Calculated properties

compound; space group; case; functional; remark; result
Ti impurity at the Σ9 (114)[1-10] symmetric tilt grain boundary in face-centered cubic Cu; -; most stable site, one solute atom per 1.08 nm²; r²SCAN; -; "shortest Ti–Cu interatomic distance involving the solute 2.57 Å; Bader charge of the Ti solute 1.42 e; magnetic moment of the Ti solute (Hirshfeld) 0.00 μB; Voronoi volume VV of solute Ti 13.2 Å^3"
cleavage of the Si–N bond of the silicon nitride cluster model Si(NH2)2F-NHSiH3 by H3PO4 in aqueous solution; -; 6 further explicit waters, etchant at 1 mol/L, associative path; r²SCAN-D4/SMD//B3LYP-D4; "this method missed its lab check; the change with temperature is unreliable; probably overstates the barrier, as another protonated group would leave first; ωB97M-V's Si-N barriers are far below those from measured etch rates"; "log10 of the reaction rate per bond in 1/s from the Eyring equation at 80 °C with 1 M etchant 7.9; log10 of the reaction rate per bond in 1/s from the Eyring equation at 160 °C with 1 M etchant 9.0"
O vacancy in amorphous In–Ga–Zn–O with a cation ratio In:Ga:Zn of 2:1:2; -; 161-atom sample no. 5; HSE06 (relaxed in HSE06) + transition-state theory with r²SCAN prefactors; "a learned potential made the glass; not checked against measurements; corrected for the glass's own relaxation"; "activation energy of the defect diffusion coefficient, charge +2, 100–400 °C 1.41 eV; log10 of the diffusion prefactor in cm²/s (charge +2, 100 to 400 °C) -2.9"
GeH4 on Si(100)-(2×1) with each dimer atom capped by a single F; -; coverage 0.85 per nm², intact; RPBE-D3//r²SCAN+rVV10; not checked against measurements; adsorption energy (negative if bound) -0.17 eV
substitutional Nb on one Si site 4.4 Å below the Si-terminated C54-TiSi2(111) surface; -; axes a < b < c; rev-vdW-DF2; the clean surface is partly reconstructed; "z(Nb) − z(top atoms of clean surface) -4.39 Å; Δr(Nb) relative to the lattice site 0.18 Å; minimum Nb–Si interatomic distance 2.58 Å; minimum Nb–Ti interatomic distance 2.62 Å; Bader effective charge of Nb 0.34 e; largest atomic displacement in the host lattice 0.17 Å"
the reaction AlH2(CH3)* → AlH(CH3)* + H* on Al-terminated Al3Ti(110); -; -; harmonic transition-state theory on RPBE//rev-vdW-DF2; -; "log10 kf(200 °C) in s⁻¹ 9.9; log10 kf(300 °C) in s⁻¹ 10.6; log10 kf(400 °C) in s⁻¹ 11.1; common logarithm of the rate constant of the back reaction in s⁻¹ per site, at 300 °C and unit coverages 11.1; log10 of the reactive sticking coefficient at 300 °C 0.0"
amorphous indium gallium oxide with an atomic In:Ga ratio of 1:2; -; "O atom (bonded to 1 In and 2 Ga; 2.91 Å from the defect) at an O vacancy holding one H (charge +1; as H on metal; the missing O was bonded to 4 Ga; nearest metals Ga at 1.8 Å, Ga at 2.0 Å, Ga at 2.2 Å, Ga at 2.2 Å and Ga at 3.3 Å)"; HSE06 on r²SCAN geometries; "such values missed their lab check; a learned potential made the glass"; ¹⁷O C_Q 5.72 MHz
Mg/Ta co-substituted wurtzite AlN with cation-site fractions of 8.33% Mg and 4.17% Ta; -; stress-free, one quasi-random Al42Mg4Ta2N48 cell; GGA-PBEsol; not checked against measurements; "cell length a 3.151 Å; c-axis length 5.008 Å"
the gas-phase dissociative electron attachment e⁻ + SiMe2F → SiMe2 + F⁻; -; -; CCSD(T)//ωB97X-D3(BJ); not checked against measurements; thermochemical onset at 0 K 2.14 eV
alpha-quartz O2Si; -; Si-site Pd (Pd(Si)), net spin 0 μB at charge -2 and 1 μB at charge -3; r²SCAN; "an unsure charge correction; one charge would lose its carrier to a band; a lower state was found; this method missed its lab check"; "transition level ε(2-/3-) measured from the VBM 6.75 eV; transition level ε(2-/3-) measured down from the CBM -0.14 eV"
In-Ga-Zn oxide (amorphous, 4:2:3 metal atomic ratio); -; "O atom (neighbours Ga at 1.82 Å (which has 4 O), Ga at 1.93 Å (5 O), In at 2.19 Å (5 O); 3.68 Å from the defect) at interstitial H (charge -1; as H on metal; nearest metals In at 1.8 Å, In at 2.1 Å, Zn at 2.5 Å, Ga at 2.5 Å and Zn at 3.2 Å)"; LAK on r²SCAN geometries; "such values missed their lab check; a learned potential made the glass; usually not the lowest form at this charge"; "¹⁷O C_Q 3.68 MHz; EFG tensor asymmetry 0.72"
N vacancy near the Si3N4/GaN interface, polar faces of GaN; -; 1.5 Å into the amorphous Si3N4 from interface 1, the Ga face, (0001), of GaN against Si3N4, total charge +2, reaction: H in the N vacancy → the vacancy + H on a nearby anion; HISS + transition-state theory with a kT/h prefactor; "one path at one site in one model; not checked against measurements"; "log₁₀ of the forward reaction rate (s⁻¹) including zero-point energy at 125 °C -6.8; log₁₀ of the forward reaction rate (s⁻¹) including zero-point energy at 400 °C 1.5; base-10 logarithm of the reverse rate constant (s⁻¹) including zero-point energy at 125 °C -16.7; base-10 logarithm of the reverse rate constant (s⁻¹) including zero-point energy at 400 °C -4.4"
CH3CHCH2 adsorbed on Ir(211) precovered with 3.7 O per nm²; -; 1.09 nm² cell; RPBE//rev-vdW-DF2; the same calculation in rev-vdW-DF2 missed its lab check on clean surfaces; "adsorption energy E_ads (negative = bound) -0.47 eV; E_ads − E_ads(clean surface), positive if weaker 0.62 eV"
cubic perovskite O3SrTi; -; Ti-site Co (Co(Ti)); r²SCAN with HSE06 band edges; "less sure for a partly filled d or f shell; the host's gap is unsure; this method missed its lab check"; "transition level ε(2+/1+) measured from the VBM 0.65 eV; transition level ε(2+/1+) measured down from the CBM 2.68 eV; transition level ε(1+/0) measured from the VBM 0.91 eV; donor ionization energy (1+/0) 2.42 eV; acceptor ionization energy (0/1-) 1.18 eV; transition level ε(0/1-) measured down from the CBM 2.15 eV"
WSi2; -; step along [1-11] on the (110) surface, C11b structure, unreconstructed, one layer high, from the vicinal (3 2 -1) surface with terraces 9.8 Å wide, second lowest-energy edge termination in PBEsol at midway chemical potentials, whose least coordinated atom is Si with 5 neighbours, with 1 more Si atom per period than the crystal and its terraces would have; r²SCAN+rVV10 on rescaled PBEsol geometries; this method missed its lab check; "ledge energy per edge period with μ at the mean of its pure-element bounds 566 meV; step energy per unit length at chemical potentials midway between the pure-element limits 125.4 meV/Å; step formation energy per period in the W-rich limit (μ_W of pure W) 813 meV; step formation energy per period in the Si-rich limit (μ_Si of pure Si) 319 meV"
a-Si3N4 surface bearing 4.3 NH2 groups and 4.3 NH groups per nm²; -; reaction B2H6 → B2H6* (in which its B-H bond parts), 1.16 nm² cell, gas at 10 Pa; transition-state theory on rev-vdW-DF2//r²SCAN+rVV10; "this method missed its lab check on sticking probabilities; its edge-sharing tetrahedra may be unusually reactive; one patch of a glass that a learned potential made; the slab has a lower form"; "activation energy of the reaction from the adsorbed state, from the local Arrhenius slope at 250 °C 0.09 eV; log10(k/s⁻¹) from the adsorbed state at 250 °C 10.7; log10 of the forward turnover frequency in s⁻¹ at 250 °C, neglecting the reverse reaction 3.1"
a free-standing (-111) film of 6 cation layers cut from monoclinic (P21/c) HfO2; -; bare, doped with 1 Al for Hf and 1 F for O per 44 Å² cell, dopants in the middle layers; LDA on r²SCAN+rVV10 geometries; not checked against measurements; "solution energy (taking up corundum and HF and giving off monoclinic HfO2 and H2O) 0.433 eV per Al; magnitude of the doping-induced change in the vacuum-level step 0.06 eV"
third intermediate in the aqueous cleavage of the Si-N bond of Si(NH2)2(OH)-NHSiH3 (a cluster model of silicon nitride) by water (helped by H2PO4⁻); -; "3 further explicit waters, etchant at 1 mol/L, associative path; at this point: adduct"; B3LYP-D4/C-PCM; -; length of the Si–N bond to the leaving group 1.773 Å
trifluoroacetylacetone (enol) adsorbed on hydroxylated anatase TiO2(001), with 4.7 terminal OH per nm²; -; coverage 0.78 per nm², intact; HSE06-D3//r²SCAN+rVV10; "not checked against measurements; the real surface's reconstruction is left out"; adsorption energy (negative if bound) -0.87 eV
amorphous gallium zinc oxide with an atomic Ga:Zn ratio of 1:1; -; "Zn atom (bonded to 3 O; to 4 O without the defect; 2.75 Å from the defect) at an O vacancy (charge 0; the missing O was bonded to 2 Ga and 2 Zn; nearest metals Ga at 1.4 Å, Ga at 1.6 Å, Zn at 2.3 Å, Zn at 2.8 Å and Zn at 2.9 Å)"; LAK on r²SCAN geometries; "such values missed their lab check; a learned potential made the glass"; C_Q(⁶⁷Zn) 48.4 MHz
RuAl; Pm-3m; (210) surface, outer planes as cut: Ru/Al/Ru/Al at depths of 0.0/0.7/1.3/2.0 Å; RPBE//rev-vdW-DF2; not checked against measurements; surface energy σ (at mid-range chemical potentials) 2.69 J m-2
gas-phase dissociation InMe3(CO) → InMe2(CO) + CH3; -; -; CCSD(T)//ωB97X-D3(BJ); not checked against measurements; bond cleavage energy at 0 K 2.78 eV
SiO2/Si0.75Ge0.25(001) strained to Si; -; Si dangling bond (backed by two Si and one Ge, a centre of the Pb family) near the interface, 0.9 Å into the Si0.75Ge0.25 from interface 1, total charge 0, reaction: Si• + NH3 → Si-NH2 + H; r²SCAN; "one path at one site in one model; the bonds that change differ from those named; the released atom ends up bonded, not free; may include a change elsewhere in the stack; the products have a lower arrangement; not checked against measurements"; activation energy of the reverse reaction 0.55 eV
complexation equilibrium [Cu(H2O)6]²⁺ + S2O3²⁻ ⇌ [Cu(S2O3)(H2O)3] + 3 H2O in water; -; ligand, in any protonation state: thiosulfate; r²SCAN-D4/SMD//B3LYP-D4 with no outer waters; "the same calculation in ωB97M-V/SMD missed its lab check; the method's mean absolute error on like measurements is 8.8 log units"; log K for binding at 25 °C 21.4
gaseous WOCl4(C2H4); -; name: tetrachloro(ethylene)oxotungsten; ωB97M-V//ωB97X-D3(BJ); -; "C 2p character of the orbital vacated on vertical ionization 68 %; Cl 3p character of the orbital vacated on vertical ionization 27 %; RMS radius of the orbital vacated by vertical ionization 2.1 Å"
amorphous In-Ga oxide (In:Ga = 3:1); -; "O atom (bonded to 4 In; 2.20 Å from the defect) at interstitial H (charge -1; as H on metal; nearest metals In at 1.8 Å, In at 2.2 Å, In at 2.5 Å, In at 3.0 Å and In at 3.1 Å)"; LAK on r²SCAN geometries; "such values missed their lab check; a learned potential made the glass; usually not the lowest form at this charge"; ¹⁷O C_Q -2.03 MHz
aqueous cleavage of the Si-N bond of SiF3-N(SiH3)2 (a cluster model of silicon nitride) by NH2OH (by its O); -; 3 further explicit waters, etchant at 1 mol/L, associative path; LC-ωPBE-D3(BJ)/SMD//B3LYP-D4; this method missed its lab check; "ΔG(separated reactants → adduct IM3) at 25 °C 14.3 kJ/mol; Gibbs free energy of the fourth transition state (Si-N bond cleavage) relative to the separated reactants at 25 °C 27.0 kJ/mol; ΔG of the product complex vs. separated reactants (25 °C) -39.0 kJ/mol"
clean monoclinic HfO2(-111) substrate after WF6 adsorption; -; coverage 0.76 per nm², intact; r²SCAN+rVV10; at best metastable, as a reacted form is lower in r2SCAN+rVV10; "substrate deformation energy E_def,sub 1.97 eV; adsorbate contribution to the deformation energy 4.06 eV; adsorbate-surface interaction energy E_int at the adsorbed geometry -8.73 eV; E_ads,nl (nonlocal dispersion part of the adsorption energy) -0.47 eV"
Ge; Fd-3m, cubic; in tension along [110], other stresses relaxed; HSE06 on r²SCAN geometries; on a coarse k-mesh that may miss the band edges; band-gap energy at the highest point of the r2SCAN stress–strain curve 0.00 eV
a-InGaZnO4; -; "O atom (bonded to 3 In; 3.41 Å from the defect) at interstitial H (charge -1; as H on metal; nearest metals Ga at 1.8 Å, In at 2.0 Å, Zn at 2.3 Å, Ga at 2.9 Å and In at 3.2 Å)"; r²SCAN; "not checked against measurements; a learned potential made the glass; usually not the lowest form at this charge; includes a lasting rearrangement of the glass; without the cell's charged background, about 0.2 eV higher per unit of positive charge; with the core hole its sign may differ"; "initial-state contribution to the O 1s binding energy shift from the average over O atoms in the defect-free film -0.81 eV; ΔEB(O 1s, initial state) with respect to the same site in the defect-free cell 0.07 eV"
alpha-Al2O3; R-3c; C on O's site, charge -1, spin 1/2, about C2 symmetry, nucleus: Al with 5 O at 1.87 to 2.10 Å and 1 C at 1.96 Å, 1.96 Å from the atom with the most spin, mean of 2 alike; r²SCAN on HSE06 geometries; -; "²⁷Al nuclear quadrupole coupling constant (NQCC) -11.6 MHz; N↑ − N↓ in the atom's Voronoi cell 0.028 electrons"
hydroxylated m-ZrO2(-111) with 4.5 bridging OH/nm²; -; "reaction [C5H7O2]* + Ru(tmm)(CO)3 → [C5H7O2]Ru(tmm)(CO)2* + CO (Ru(tmm)(CO)3 = tricarbonyl(trimethylenemethane)ruthenium) at a full inhibitor layer of acetylacetone (enol) (bound by Hacac + OH* → C5H7O2* + H2O; 3.0 per nm²), less one molecule per cell,, 1.33 nm² cell, gas at 10 Pa"; transition-state theory on HSE06-D3(BJ)//r²SCAN+rVV10; "not checked against measurements; from a constrained structure, not a true saddle; the reference layer relaxed to a lower form; with estimated vibrations"; "log10 of the net turnover frequency in s⁻¹ at 150 °C, neglecting competing reactions -20.8; log10 of the net turnover frequency in s⁻¹ at 250 °C, neglecting competing reactions -16.9; log10 of the net turnover frequency in s⁻¹ at 350 °C, neglecting competing reactions -14.3"